r2SCAN+D4 gives the (11-20) surface of Ba2AuO2Br (space group R-3m) (4.3 Å film) an IP of 3.54 eV. HSE06 hybrid DFT predicts that Ge at the Al position (Ge(Al)) in AlB2 (space group No. 191) (1 of 8 replaced) has a near-Fermi-level density of states (DOS, window half-width ≈ 0.4 eV) of 0.106 states/eV per atom. HSE06 hybrid DFT gives a neutral Pd vacancy defect (Vac(Pd)) in Ca3Pd2Ag (space group No. 123) (relative to the pure elements, supercell of 24 atoms) (remark: doubtful: it includes the strain energy of another functional's geometry) a ΔE_f of 1.54 eV. HSE06 hybrid DFT gives neutral antisite Zr on the Co sublattice (Zr(Co)) in Hf2Zr2Co2In5 (space group No. 10) (supercell size: 33 atoms) a near-Fermi-level density of states (DOS, window half-width ≈ 0.4 eV) of 0.419 states/eV per atom. r2SCAN meta-GGA gives the (100) surface plane of BaScSn (space group No. 129) (d_slab = 9.9 Å) a near-Fermi-level density of states (DOS, window half-width ≈ 0.2 eV) of 1.262 states/eV per atom. r2SCAN meta-GGA gives Li substituting for Mg in MgAs2 (space group I4122) (1 in 16) a unit cell dimension a of 7.943 Å, a c of 4.601 Å, an average distance from the dopant site to its 4 nearest neighbors of 2.658 Å and a volume change per atom of -0.066 %. HSE06 hybrid DFT predicts that a neutral Zn vacancy in Sc4Cu2ZnAl (space group R-3m) (32-atom cell, from the pure elements) (remark: doubtful: it includes the strain energy of another functional's geometry) has a ΔE_f of 1.44 eV. GGA-PBEsol predicts that CsRb3Gd4Se8 (space group No. 166) has a magnetic moment of 1.75 μB/atom. MACE-MPA-0 (machine-learned potential) gives a neutral Na vacancy (site 2 of 2) in KNa2BiBr6 (space group R3) (30-atom cell, from the pure elements) a ΔE_f of 2.99 eV. GGA-PBEsol predicts that a neutral Zr vacancy (site 2 of 2) in Zr2TiGeO8 (space group Cmm2) (24-atom cell, from the pure elements) has a ΔE_f of 15.67 eV. PET-OMat-S (machine-learned potential) predicts that Ca4La (space group No. 166) has an elastic stiffness coefficient c44 of 7.58 GPa, a Poisson's ratio (Voigt–Reuss–Hill average) of 0.291, a polycrystalline longitudinal sound velocity of 3.462 km/s, a speed of sound (shear waves, polycrystal) of 1.878 km/s and an elastic-constant Debye temperature T_D of 181.1 K. r2SCAN meta-GGA predicts that the (100) surface plane of ordered Hg0.6Zn0.4Te (space group No. 5) (d_slab = 10.0 Å) has an IP of 5.49 eV. LDA (VWN) gives Ba2GaSn6 (space group No. 225) a near-Fermi-level density of states (DOS, window half-width ≈ 0.4 eV) of 0.524 states/eV per atom. r2SCAN+D3(BJ)+SOC predicts that the (110) surface plane of Y2PtAl (space group No. 123) (d_slab = 10.0 Å) has a theoretical energy band gap of 0.00 eV. rVV10 gives neutral antisite Sn on the Br sublattice (Sn(Br)) (2-fold site) in SnBr2 (space group No. 176) (supercell size: 36 atoms) a net spin magnetisation per cell of 1 μ_B and a maximum site-projected spin moment of 0.225 μ_B. GGA-PBEsol predicts that Ga5AlP4As2 (space group No. 8) (remark: without LO-TO splitting) has a highest Γ-point phonon frequency of 427 cm-1.